Computed values

Compound & Space group & Theory & Remark & Maximum zone-center phonon frequency (no LO-TO splitting) [1/cm] \\
\hline
Mn5Pb2Al & I4/mmm & DFT-PBEsol & without LO-TO splitting & 306 \\